Simulation summary

formula; case; theory; remark; result
amorphous InGaZnO4 with a low mass density of 4.75 g cm⁻³; "Ga atom (bonded to 4 O; 2.85 Å from the defect) at interstitial H (charge -1; as a hydroxyl; nearest metals In at 2.7 Å, In at 2.8 Å, In at 2.8 Å, Ga at 2.8 Å and Ga at 2.9 Å)"; HSE06 on r²SCAN geometries; "such values missed their lab check; a learned potential made the glass; it may ionize in a larger cell; metals trap two of the electrons, and in HSE06 such forms are almost never as stable as charge +1; includes a lasting rearrangement of the glass"; ⁷¹Ga quadrupole coupling constant (C_Q) -10.9 MHz
In-Ga-Zn oxide (amorphous, 3:1:2 metal atomic ratio); "Ga atom (bonded to 4 O; 3.79 Å from the defect) at interstitial H (charge -1; as H on metal; nearest metals Zn at 1.7 Å, Zn at 1.7 Å, In at 3.0 Å, In at 3.2 Å and Ga at 3.3 Å)"; HSE06 on r²SCAN geometries; "such values missed their lab check; a learned potential made the glass; the structure isn't a minimum in HSE06; usually not the lowest form at this charge; includes a lasting rearrangement of the glass"; ⁷¹Ga quadrupole coupling constant (C_Q) -13.8 MHz
amorphous In-Ga-Zn oxide (In:Ga:Zn = 2:1:1); Ga atom (bonded to 4 O at 1.81 to 1.91 Å), defect-free, quenched sample 2; LAK on r²SCAN geometries; "such values missed their lab check; a learned potential made the glass"; ⁷¹Ga quadrupole coupling constant (C_Q) -22.9 MHz
a-Ga-Zn-O (cation ratio Ga:Zn = 2:1); Ga atom (bonded to 4 O at 1.81 to 1.88 Å), quenched structure 2, no defects; r2SCAN; "such values missed their lab check; a learned potential made the glass"; "⁷¹Ga quadrupole coupling constant (C_Q) -14.6 MHz; electric field gradient asymmetry parameter 0.14"
amorphous In-Ga-Zn oxide (In:Ga:Zn = 3:2:1); Ga atom (bonded to 4 O at 1.83 to 1.87 Å), defect-free, quenched sample 1; r2SCAN; "such values missed their lab check; a learned potential made the glass"; "⁷¹Ga quadrupole coupling constant (C_Q) -14.9 MHz; electric field gradient asymmetry parameter 0.80"
In-Ga-Zn oxide (amorphous, 1:3:2 metal atomic ratio); "Ga atom (neighbours O at 1.86, 1.93, 1.96 and 2.06 Å; H at 1.76 and 2.15 Å; nearest metal Zn at 2.86 Å; 1.76 Å from the defect) at an O vacancy holding two H (charge 0; as two H on metals; the missing O was bonded to 2 In and 1 Ga; nearest metals In at 1.8 Å, Ga at 1.8 Å, In at 2.3 Å, Ga at 3.1 Å and Ga at 3.2 Å)"; r2SCAN; "such values missed their lab check; a learned potential made the glass"; "⁷¹Ga quadrupole coupling constant (C_Q) -8.0 MHz; electric field gradient asymmetry parameter 0.53"
In-Ga-Zn oxide (amorphous, 2:1:2 metal atomic ratio); "Ga atom (bonded to 4 O; 3.68 Å from the defect) at an O vacancy (charge +2; the missing O was bonded to 3 In; nearest metals In at 2.5 Å, In at 2.5 Å, In at 2.5 Å, In at 3.3 Å and Zn at 3.4 Å)"; r2SCAN; "such values missed their lab check; a learned potential made the glass; includes a lasting rearrangement of the glass"; "⁷¹Ga quadrupole coupling constant (C_Q) -17.5 MHz; electric field gradient asymmetry parameter 0.52"
a-In-Ga-O (cation ratio In:Ga = 1:2); "Ga atom (bonded to 4 O; 3.30 Å from the defect) (the lower in coupling of 2 such) at an O vacancy (charge +2; the missing O was bonded to 4 Ga; nearest metals Ga at 2.1 Å, Ga at 2.1 Å, Ga at 2.1 Å, Ga at 2.2 Å and Ga at 3.3 Å)"; LAK on r²SCAN geometries; "such values missed their lab check; a learned potential made the glass"; ⁷¹Ga quadrupole coupling constant (C_Q) -16.3 MHz
In-Ga-Zn oxide (amorphous, 4:2:3 metal atomic ratio); "Ga atom (neighbours O at 1.84, 1.87, 1.93 and 2.15 Å; H at 1.73 Å; nearest metal Ga at 3.10 Å; 1.73 Å from the defect) at an O vacancy holding one H (charge +1; as H on metal; the missing O was bonded to 2 In and 1 Ga; nearest metals Ga at 1.7 Å, In at 2.2 Å, In at 2.3 Å, Zn at 2.7 Å and Zn at 3.5 Å)"; LAK on r²SCAN geometries; "such values missed their lab check; a learned potential made the glass"; "⁷¹Ga quadrupole coupling constant (C_Q) -23.3 MHz; electric field gradient asymmetry parameter 0.77"
amorphous Ga-Zn oxide (Ga:Zn = 5:1); "Ga atom (bonded to 4 O; 2.98 Å from the defect) at interstitial H (charge -1; as H on metal; nearest metals Ga at 1.5 Å, Ga at 1.8 Å, Ga at 3.0 Å, Ga at 3.1 Å and Ga at 3.2 Å)"; r2SCAN; "such values missed their lab check; a learned potential made the glass; usually not the lowest form at this charge"; "⁷¹Ga quadrupole coupling constant (C_Q) 15.4 MHz; electric field gradient asymmetry parameter 0.76"
In-Ga-Zn oxide (amorphous, 1:1:4 metal atomic ratio); "Ga atom (bonded to 4 O; 3.83 Å from the defect) at an O vacancy holding one H (charge -1; as H on metal; the missing O was bonded to 4 Zn; nearest metals Zn at 1.5 Å, Zn at 1.7 Å, In at 2.1 Å, Zn at 2.7 Å and Zn at 3.3 Å)"; LAK on r²SCAN geometries; "such values missed their lab check; a learned potential made the glass; it may ionize in a larger cell; metals trap two of the electrons, and in HSE06 such forms are almost never as stable as charge +1"; ⁷¹Ga quadrupole coupling constant (C_Q) -14.4 MHz
Ga2O3 in the amorphous state; "Ga atom (bonded to 5 O; 2.65 Å from the defect) at an O vacancy holding one H (charge -1; as H on metal; the missing O was bonded to 4 Ga; nearest metals Ga at 1.2 Å, Ga at 1.5 Å, Ga at 3.2 Å, Ga at 3.4 Å and Ga at 3.4 Å)"; LAK on r²SCAN geometries; "such values missed their lab check; a learned potential made the glass; metals trap two of the electrons, and in HSE06 such forms are almost never as stable as charge +1"; ⁷¹Ga quadrupole coupling constant (C_Q) 23.0 MHz
In-Ga-Zn oxide (amorphous, 1:2:1 metal atomic ratio); Ga atom (bonded to 5 O at 1.85 to 2.09 Å), quenched structure 3, no defects; HSE06 on r²SCAN geometries; "such values missed their lab check; a learned potential made the glass"; ⁷¹Ga quadrupole coupling constant (C_Q) 16.8 MHz
amorphous In-Ga-Zn oxide (In:Ga:Zn = 2:2:1); "Ga atom (bonded to 5 O; 3.77 Å from the defect) at interstitial H (charge -1; as H on metal; nearest metals In at 1.9 Å, In at 2.0 Å, In at 2.2 Å, Zn at 2.9 Å and Ga at 3.2 Å)"; LAK on r²SCAN geometries; "such values missed their lab check; a learned potential made the glass; usually not the lowest form at this charge"; ⁷¹Ga quadrupole coupling constant (C_Q) 13.9 MHz
a-In-Ga-O (cation ratio In:Ga = 1:5); Ga atom (bonded to 6 O at 1.89 to 2.16 Å), quenched structure 1, no defects; HSE06 on r²SCAN geometries; "such values missed their lab check; a learned potential made the glass"; ⁷¹Ga quadrupole coupling constant (C_Q) -5.3 MHz
a-In-Ga-O (cation ratio In:Ga = 2:1); "Ga atom (bonded to 4 O; to 5 O without the defect; 2.45 Å from the defect) at interstitial H (charge -1; as H on metal; nearest metals In at 1.9 Å, Ga at 2.4 Å, In at 2.6 Å, Ga at 2.9 Å and In at 3.0 Å)"; LAK on r²SCAN geometries; "such values missed their lab check; a learned potential made the glass; usually not the lowest form at this charge"; ⁷¹Ga quadrupole coupling constant (C_Q) -18.1 MHz